Simulation summary

Sc2GeTe in P63/mmc, No. 194
functional: DFT-r2SCAN
near-Fermi-level density of states (DOS, window half-width ≈ 0.2 eV): 0.157 states/eV per atom

WTi3C4(100) slab in I4/mmm, No. 139, 8.6 Å thick film
functional: DFT-r2SCAN
near-Fermi-level density of states (DOS, window half-width ≈ 0.2 eV): 0.232 states/eV per atom

Co, (0001) film, about 15 Å thick
functional: DFT-r2SCAN
near-Fermi-level density of states (DOS, window half-width ≈ 0.2 eV): 0.782 states/eV per atom
spin polarization near EF: -61.54 %
maximum atom-resolved spin moment: 2.116 μ_B

SrPd2Ge2 in I4/mmm, (100) surface, 6.6 Å film
functional: optB88-vdW
near-Fermi-level density of states (DOS, window half-width ≈ 0.2 eV): 0.538 states/eV per atom

CaHfIr(100) slab in P4/nmm, No. 129, 11.2 Å thick film
functional: DFT-HSE06
near-Fermi-level density of states (DOS, window half-width ≈ 0.2 eV): 0.764 states/eV per atom

Au4AgSn, (010)-cut slab, ~13 Å thick, indexed on the ordered crystal's axes, outermost Au replaced by Co
functional: DFT-HSE06
near-Fermi-level density of states (DOS, window half-width ≈ 0.2 eV): 0.247 states/eV per atom
spin polarization near EF: -10.76 %
maximum atom-resolved spin moment: 2.019 μ_B

Zr4N5 in C2/m
functional: HSEsol
near-Fermi-level density of states (DOS, window half-width ≈ 0.2 eV): 0.180 states/eV per atom

Sc5C(11-20) slab in R-3m, No. 166, 8.1 Å thick film
functional: DFT-PBEsol
near-Fermi-level density of states (DOS, window half-width ≈ 0.2 eV): 1.434 states/eV per atom